compound & space group & theory & remark & result \\
\hline
orthorhombic CrNpO$_{8}$Sc$_{2}$ & Cmmm & r2SCAN & - & energy above hull 70 meV/atom; cohesive energy 6.32 eV/atom; density 5.92 g/cm³; formation energy with spin-orbit coupling -3.129 eV/atom \\
monoclinic GaS$_{2}$Se$_{3}$Y$_{6}$ & C2/m & r2SCAN & - & permittivity at 633 nm (ε1) -0.02; permittivity at 633 nm (ε2) 7.1 \\
orthorhombic CuInLa$_{2}$Se$_{4}$ & Cmcm & r2SCAN+rVV10 & - & energy above hull 115 meV/atom; cohesive energy 4.78 eV/atom; density 5.70 g/cm³ \\
orthorhombic HgNa$_{2}$Te$_{2}$ & Ibam & r2SCAN+rVV10 & - & theoretical band gap 0.82 eV \\
tetragonal GeP$_{3}$Pd$_{4}$Sr$_{2}$ & P$\bar{4}$m2 & r2SCAN & - & colour CIELAB (L*) 81; colour CIELAB (a*) -6; colour CIELAB (b*) 25; colour CIELAB (C*) 26 \\
LaAsO3 & P21/c & r2SCAN & - & nearest neighbours (As–O) 1.75 Å; nearest neighbours (La–O) 2.42 Å \\
hexagonal InNbTe$_{2}$ & P$\bar{6}$m2 & r2SCAN+rVV10 & - & resistivity times mean free path along worst axis 37.1 ×10⁻¹⁶ Ω m² \\
monoclinic Ga$_{2}$La$_{2}$Pt & C2/m & r2SCAN & - & interband ε2 (3 eV) 7.6; interband ε2 (5 eV) 7.7 \\
Ta3NiB3 & Cmcm & r2SCAN & - & unscreened plasma energy of free electrons 3.64 eV; least unscreened plasma energy over polarisations 3.29 eV; lowest plasmon 22.59 eV; sunlight absorbed by an opaque piece 46 %; daylight through a 10 nm film 24 %; width of hyperbolic range 0.00 eV \\
Hf3Co2IrGa3 & P-62m & r2SCAN & - & volume 15.7 Å³/atom \\
monoclinic lanthanum dititanate & C2/m & r2SCAN & - & quadrupole coupling size (Ti) 15.2 MHz; highest NQR line (Ti) 3.17 MHz \\
CsPdF6 & R-3m & r2SCAN & - & magnetisation 0.081 T; spin polarisation at Fermi level -100 % \\
monoclinic As$_{4}$Hf$_{2}$Ni$_{3}$PdTi & Pm & r2SCAN & - & electrons per atom (filled shells, Pd 4d) 9.1; band centre from the Fermi level (filled shells, Pd 4d) -4.10 eV; electrons per atom (filled shells, As 4s) 1.5; band centre from the Fermi level (filled shells, As 4s) -12.33 eV; electrons per atom (filled shells, As 4p) 3.8; band centre from the Fermi level (filled shells, As 4p) -4.51 eV \\
Sr2MgS3 & Pnma & r2SCAN & - & distance to the next valence band 0.14 eV \\
Ba5As2O2 & Ima2 & r2SCAN+rVV10 & - & mean Bader charge (Ba) 1.35 e; mean Bader charge (As) -1.90 e; mean Bader charge (O) -1.47 e \\
orthorhombic indium sulfide & Imm2 & r2SCAN+rVV10 & - & hole mass (along a) 0.51 m_e; hole mass (along c) 2.7 m_e; hole mass (along b) 9.2 m_e \\
hexagonal FeGa$_{3}$Ge$_{2}$Zr$_{3}$ & P$\bar{6}$2m & r2SCAN & - & mean Bader charge (Zr) 1.40 e; mean Bader charge (Fe) -0.73 e; mean Bader charge (Ga) -0.19 e; mean Bader charge (Ge) -1.46 e \\
orthorhombic MnNa$_{2}$Te$_{2}$ & Ibam & r2SCAN+rVV10 & - & electrons per atom (filled shells, Mn 3d) 5.5; band centre from the valence band top (filled shells, Mn 3d) -2.64 eV; electrons per atom (filled shells, Te 5s) 1.8; band centre from the valence band top (filled shells, Te 5s) -10.24 eV; electrons per atom (filled shells, Te 5p) 5.1; band centre from the valence band top (filled shells, Te 5p) -1.69 eV \\
orthorhombic BaH$_{6}$K$_{4}$ & Cmcm & r2SCAN & - & energy above hull 40 meV/atom; cohesive energy 2.11 eV/atom; density 2.05 g/cm³ \\
monoclinic C$_{5}$H$_{12}$N$_{2}$S & C2/c & r2SCAN + spin-orbit coupling & - & valence spin splitting 0.00 meV; valence spin splitting coefficient α 0.00 eV Å; conduction spin splitting 0.00 meV; conduction spin splitting coefficient α 0.00 eV Å \\
orthorhombic C$_{9}$H$_{13}$NO$_{3}$S$_{2}$ & Pmn2$_{1}$ & r2SCAN+rVV10 shifted to the HSE06 gap & - & refractive index at long wavelengths 1.75; electronic permittivity 3.05; refractive index at 589 nm 1.78; birefringence at long wavelengths 0.124; birefringence at 589 nm 0.144; Abbe number 31 \\
Y2Mg3Ag & Pmm2 & r2SCAN & - & nearest neighbours (Mg–Ag) 2.86 Å; nearest neighbours (Mg–Mg) 2.91 Å; nearest neighbours (Y–Ag) 3.23 Å; nearest neighbours (Y–Mg) 3.24 Å \\
monoclinic B$_{3}$Ta & C2/m & r2SCAN & - & states at the Fermi level per eV per atom of its element (Ta 5d) 0.50; states at the Fermi level per eV per atom of its element (B 2p) 0.080 \\
orthorhombic Ag$_{2}$Cs$_{3}$O$_{4}$ & Cmcm & r2SCAN & - & electrons per atom (filled shells, Cs 5p) 5.9; band centre from the valence band top (filled shells, Cs 5p) -8.66 eV; electrons per atom (filled shells, Ag 4d) 9.3; band centre from the valence band top (filled shells, Ag 4d) -4.52 eV; electrons per atom (filled shells, O 2p) 5.1; band centre from the valence band top (filled shells, O 2p) -2.55 eV \\
orthorhombic In$_{4}$Sn$_{4}$Sr$_{3}$ & Immm & r2SCAN & elastically unstable & elastic constant (C44) -5.6 GPa; elastic constant (C55) 7.5 GPa; elastic constant (C66) 14.7 GPa \\
BaCa5 & Cm & r2SCAN & - & magnetisation 0.003 T \\
cubic MgRhSn & F$\bar{4}$3m & r2SCAN & - & mean Bader basin volume (Mg) 6.3 Å³; mean Bader basin volume (Rh) 28.0 Å³; mean Bader basin volume (Sn) 25.8 Å³ \\
hexagonal AsTeY$_{2}$ & P6$_{3}$/mmc & r2SCAN+rVV10 & - & mean Bader charge (Y) 1.72 e; mean Bader charge (As) -2.02 e; mean Bader charge (Te) -1.43 e \\
monoclinic BaCrCsO$_{4}$ & P2$_{1}$/m & r2SCAN+U & - & mean Bader charge (Cs) 0.88 e; mean Bader charge (Ba) 1.61 e; mean Bader charge (Cr) 2.03 e; mean Bader charge (O) -1.13 e \\
monoclinic AlNa$_{5}$S$_{4}$ & P2$_{1}$/m & r2SCAN & - & energy above hull 9 meV/atom; cohesive energy 3.44 eV/atom; density 2.03 g/cm³ \\
monoclinic Ag$_{2}$Br$_{3}$HgI & Cm & r2SCAN+rVV10 & - & energy of formation -0.42 eV/atom \\
triclinic C$_{4}$H$_{3}$BrO$_{4}$ & P$\bar{1}$ & r2SCAN+rVV10 shifted to the HSE06 gap & - & refractive index at 589 nm (at 41° from b) 1.53; refractive index at 589 nm (at 26° from c) 1.85; refractive index at 589 nm (at 56° from b) 2.02 \\